Simulation summary

tantalum disilicide(001) surface in Fddd, orthorhombic, film thickness 6.5 Å by PBEsol -> DOS within ~0.2 eV of EF 0.853 states/eV per atom
Pt₃Hg(111) surface in Pm3̄m, cubic, film thickness 6.9 Å by optB88-vdW -> DOS within ~0.2 eV of EF 1.112 states/eV per atom
TiMoN2 in P-6m2 by PBE -> DOS within ~0.2 eV of EF 0.338 states/eV per atom, average vF 2.094 10⁵ m/s
Ru₂Rh in Cmcm, orthorhombic by r2SCAN -> DOS within ~0.2 eV of EF 0.793 states/eV per atom
NbMoCN in P3m1, (11-20) surface, 5.9 Å film by PBE -> DOS within ~0.2 eV of EF 0.409 states/eV per atom
CoCu₂ in P3̄m1, trigonal by PBE -> DOS within ~0.2 eV of EF 0.760 states/eV per atom, average vF 4.072 10⁵ m/s, spin polarization around the Fermi energy -56.22 %, maximum local spin moment 1.601 μB
europium sulfide(110) surface in Fm3̄m, cubic, film thickness 6.1 Å by r2SCAN -> DOS within ~0.2 eV of EF 1.624 states/eV per atom, spin polarization around the Fermi energy 100 %, maximum local spin moment 6.588 μB
NiTi2 in Fm-3m by LDA -> DOS within ~0.2 eV of EF 1.786 states/eV per atom
C54 TiSi2 in Fddd, (001) surface, 4.3 Å film by r2SCAN -> DOS within ~0.2 eV of EF 0.673 states/eV per atom
Nb₂AsP(010) surface in Imm2, orthorhombic, film thickness 5.1 Å by revPBE -> DOS within ~0.2 eV of EF 0.930 states/eV per atom
Co₂ZnSn in P4/mmm, tetragonal by PBEsol -> DOS within ~0.2 eV of EF 0.658 states/eV per atom, average vF 2.589 10⁵ m/s, spin polarization around the Fermi energy 10.79 %, maximum local spin moment 0.184 μB
TiNbCN(110) surface in P4/mmm, tetragonal, film thickness 6.5 Å by PBEsol -> DOS within ~0.2 eV of EF 0.397 states/eV per atom
TaMo, (100) film, about 10 Å thick, with Nb for the outermost Ta by LDA (VWN) -> DOS within ~0.2 eV of EF 1.330 states/eV per atom
CaAlSi, (11-20) film, about 10 Å thick (on the ordered crystal's own axes), with Ba for the outermost Ca by PBE -> DOS within ~0.2 eV of EF 0.433 states/eV per atom
TiNbO₄, slab model of the (100) surface, ~13 Å thick ({110} of the parent tetragonal lattice) by PBEsol -> DOS within ~0.2 eV of EF 0.471 states/eV per atom
LaAc₃, slab model of the (111) surface, thickness: approx. 9 Å by PBEsol -> DOS within ~0.2 eV of EF 1.921 states/eV per atom
TiNbMo2 in Imm2, (010) surface, 6.7 Å film by PBEsol -> DOS within ~0.2 eV of EF 1.360 states/eV per atom
alpha-NbPd₃(100) surface, film thickness 5.8 Å by PBEsol -> DOS within ~0.2 eV of EF 0.935 states/eV per atom
Pt₂GeSi(100) surface in Pmn2₁, orthorhombic, film thickness 5.4 Å by PBE -> DOS within ~0.2 eV of EF 0.451 states/eV per atom
Li₅Sn₂(0001) surface in R3̄m, rhombohedral, film thickness 13.2 Å by LDA -> DOS within ~0.2 eV of EF 0.508 states/eV per atom
gold(111) surface, film thickness 7.1 Å by PBE -> DOS within ~0.2 eV of EF 0.315 states/eV per atom
Ta₂Mo₃(010) surface in Fmmm, orthorhombic, film thickness 4.6 Å by r2SCAN -> DOS within ~0.2 eV of EF 1.161 states/eV per atom
CoNiAl₂ in P4/mmm, tetragonal by r2SCAN -> DOS within ~0.2 eV of EF 0.526 states/eV per atom, average vF 3.982 10⁵ m/s
zirconium disilicide(001) surface in Fddd, orthorhombic, film thickness 6.7 Å by RPBE -> DOS within ~0.2 eV of EF 0.711 states/eV per atom
Pt₂Ga₃(0001) surface in P3̄m1, trigonal, film thickness 5.2 Å by optB88-vdW -> DOS within ~0.2 eV of EF 0.427 states/eV per atom
B2 ScAg by PBE -> DOS within ~0.2 eV of EF 0.838 states/eV per atom, average vF 4.400 10⁵ m/s
TaVH in Cm, (010) surface, 4.8 Å film by PBEsol -> DOS within ~0.2 eV of EF 1.053 states/eV per atom
1T-titanium diselenide in P3̄m1, trigonal by vdW-DF -> DOS within ~0.2 eV of EF 0.284 states/eV per atom, average vF 3.952 10⁵ m/s
MnP-type platinum silicide(010) surface, film thickness 7.2 Å by PBE -> DOS within ~0.2 eV of EF 0.374 states/eV per atom
LiTa2S4 in P-3m1, sheet, 1 layer by PBE+D3(BJ) -> DOS within ~0.2 eV of EF 0.362 states/eV per atom
Cu in Fm-3m by LDA -> DOS within ~0.2 eV of EF 0.298 states/eV per atom, average vF 10.93 10⁵ m/s
Ti₂Si₃Ge(100) surface in C2, monoclinic, film thickness 6.4 Å by optB88-vdW -> DOS within ~0.2 eV of EF 0.664 states/eV per atom